formula & symmetry & case & functional & remark & transverse ordinary magnetoresistance Δρ/ρ$_{0}$ (three-axis mean, B × mean free path = 100 T·nm) [%] & transverse ordinary magnetoresistance Δρ/ρ$_{0}$ (three-axis mean, B × mean free path = 1000 T·nm) [%] & ordinary (orbital) longitudinal magnetoresistance averaged over three axes at a field–mean-free-path product of 100 T nm [%] & ordinary (orbital) longitudinal magnetoresistance averaged over three axes at a field–mean-free-path product of 1000 T nm [%] \\
\hline
Mo$_{6}$S$_{8}$Sn Chevrel phase & - & r2SCAN structure & HSE06 + Boltzmann transport with a constant mean free path & not checked against measurements & 1.9 & 57 & 0.99 & 20 \\
Heusler AuCuZn$_{2}$ & Fm$\bar{3}$m & r2SCAN structure & LAK + Boltzmann transport with a constant mean free path & not checked against measurements; the lattice has imaginary phonons at 295 K in one or more functionals & 0.47 & 17 & 0.20 & 8.3 \\
Be$_{3}$Nb & R$\bar{3}$m & r2SCAN structure & r2SCAN + Boltzmann transport with a constant mean free path & not checked against measurements & 1.8 & 60 & 1.1 & 27 \\
B$_{2}$Rh$_{3}$Y & P6/mmm & r2SCAN structure & HSE06 + Boltzmann transport with a constant mean free path & not checked against measurements & 1.4 & 45 & 0.69 & 14 \\
delta-gallium & - & r2SCAN structure & r2SCAN + Boltzmann transport with a constant mean free path & not checked against measurements & 10 & 140 & 6.1 & 58 \\
LaRuSi$_{3}$ & I4mm & r2SCAN structure & HSE06 + Boltzmann transport with a constant mean free path & not checked against measurements & 0.51 & 22 & 0.15 & 5.5 \\
Ga$_{2}$Ni$_{3}$Y & P6/mmm & r2SCAN structure & r2SCAN + spin-orbit coupling + Boltzmann transport with a constant mean free path & not checked against measurements & 3.1 & 88 & 1.6 & 31 \\
δ′-Al$_{3}$Li & - & r2SCAN structure & PBEsol + Boltzmann transport with a constant mean free path & not checked against measurements & 0.68 & 26 & 0.22 & 7.0 \\
BGe$_{3}$Nb$_{5}$ & P6$_{3}$/mcm & r2SCAN structure & r2SCAN + Boltzmann transport with a constant mean free path & not checked against measurements & 4.5 & 87 & 2.2 & 29 \\
InPtSc & P$\bar{6}$2m & r2SCAN structure & PBEsol + Boltzmann transport with a constant mean free path & not checked against measurements & 1.1 & 26 & 0.47 & 9.3 \\
hafnium dodecaboride & Fm$\bar{3}$m & r2SCAN structure & LAK + Boltzmann transport with a constant mean free path & not checked against measurements & 0.27 & 12 & 0.13 & 5.4 \\
HfPV & Pnma & r2SCAN structure, axes b < a < c & PBEsol + Boltzmann transport with a constant mean free path & not checked against measurements & 3.4 & 88 & 1.4 & 26 \\
hcp magnesium & - & r2SCAN structure & LAK + Boltzmann transport with a constant mean free path & not checked against measurements & 3.1 & 71 & 1.2 & 27 \\
Ir2P & Fm-3m & r2SCAN structure & HSE06 + Boltzmann transport with a constant mean free path & not checked against measurements; the lattice has imaginary phonons at 295 K in one or more functionals & 0.45 & 15 & 0.13 & 3.0 \\
GeRh$_{3}$Y$_{2}$ & R$\bar{3}$m & r2SCAN structure & r2SCAN + spin-orbit coupling + Boltzmann transport with a constant mean free path & not checked against measurements & 0.68 & 25 & 0.43 & 19 \\
LuCu4Al8 & I4/mmm & r2SCAN structure & PBEsol + Boltzmann transport with a constant mean free path & not checked against measurements & 4.1 & 89 & 2.1 & 30 \\
CuGe$_{2}$La & Cmcm & r2SCAN structure, axes c < a < b & HSE06 + Boltzmann transport with a constant mean free path & not checked against measurements & 4.5 & 110 & 2.8 & 44 \\
As$_{2}$BaPd & Cmcm & r2SCAN structure, axes c < a < b & r2SCAN + Boltzmann transport with a constant mean free path & not checked against measurements & 2.6 & 56 & 1.4 & 24 \\
Ti6Ge5 & Ibam & r2SCAN structure, axes c < a < b & PBEsol + Boltzmann transport with a constant mean free path & not checked against measurements & 4.8 & 97 & 2.2 & 32 \\
tetragonal yttrium disilicide & - & r2SCAN structure & r2SCAN + spin-orbit coupling + Boltzmann transport with a constant mean free path & not checked against measurements & 2.0 & 65 & 1.3 & 28 \\
In$_{7}$Pt$_{3}$ & Im$\bar{3}$m & r2SCAN structure & r2SCAN + Boltzmann transport with a constant mean free path & not checked against measurements & 4.3 & 69 & 2.7 & 39 \\
C$_{2}$ReY$_{2}$ & Pnma & r2SCAN structure, axes b < a < c & LAK + Boltzmann transport with a constant mean free path & not checked against measurements & 1.9 & 41 & 0.87 & 18 \\
TiNi2Cu & Pmmn & r2SCAN structure, axes a < c < b & r2SCAN + Boltzmann transport with a constant mean free path & not checked against measurements & 0.67 & 26 & 0.29 & 7.5 \\
Ba$_{2}$Nb$_{5}$O$_{9}$ & P4/mmm & r2SCAN structure & LAK + Boltzmann transport with a constant mean free path & not checked against measurements & 0.68 & 51 & 0.024 & 0.27 \\
NiPZr$_{2}$ & P2$_{1}$/m & r2SCAN structure, axes b < a < c & PBEsol + Boltzmann transport with a constant mean free path & not checked against measurements & 1.4 & 37 & 0.68 & 15 \\
Cr3Si-type Nb$_{3}$Si & - & r2SCAN structure & LAK + Boltzmann transport with a constant mean free path & not checked against measurements; the lattice has imaginary phonons at 295 K in one or more functionals & 2.9 & 52 & 1.3 & 19 \\
ZrMoP & P-62m & r2SCAN structure & PBEsol + Boltzmann transport with a constant mean free path & not checked against measurements & 3.5 & 74 & 1.8 & 30 \\
Ca5Pd2 & C2/c & r2SCAN structure, axes b < c < a & PBEsol + Boltzmann transport with a constant mean free path & not checked against measurements & 4.6 & 96 & 2.6 & 47 \\
cubic Laves phase Au$_{2}$Na & - & r2SCAN structure & r2SCAN + Boltzmann transport with a constant mean free path & not checked against measurements & 1.2 & 43 & 0.51 & 26 \\
SrZn11 & I41/amd & r2SCAN structure & PBEsol + Boltzmann transport with a constant mean free path & not checked against measurements & 3.5 & 63 & 1.7 & 19 \\
Ga$_{2}$IrLi & Fm$\bar{3}$m & r2SCAN structure & HSE06 + Boltzmann transport with a constant mean free path & not checked against measurements & 0.35 & 14 & 0.28 & 11 \\
silver(II) oxide & P4$_{2}$/mmc & r2SCAN structure & PBEsol + Boltzmann transport with a constant mean free path & not checked against measurements & 0.75 & 25 & 0.27 & 8.4 \\